r²SCAN+rVV10 gives GeSn3O4 [P4mm] a calculated band gap of 0.41 eV.

In the lab, CaTiO3 (Pnma) shows a band gap of 3.5 eV (powder). DFT-PBE gives CaTiO3 (calcium titanium oxide) [P4mm] a calculated band gap of 2.30 eV.

PBEsol+U gives VAlS3 [R32] a calculated band gap of 0.35 eV.

DFT (LDA) gives TiNiCuAl [P4mm] a calculated band gap of 0.00 eV.

HSE06@PBE gives MgZnNBr [R3m] a calculated band gap of 2.43 eV.

GFN1-xTB (tight binding) predicts that ZrTi3O8 (zirconium titanium oxide) [P-4m2] (+0.75% [110] uniaxial strain) has a calculated band gap of 1.60 eV.

Measurements on AlN (P63mc) find a band gap of 6.2 eV (wurtzite, 300 K, direct). DFT-r2SCAN predicts that wurtzite AlN [P63mc] has a calculated band gap of 4.90 eV.

Measurements on GaP (F-43m) find a band gap of 2.27 eV (zincblende, 300 K). PBEsol+D3(BJ) predicts that cubic GaP has a calculated band gap of 1.48 eV.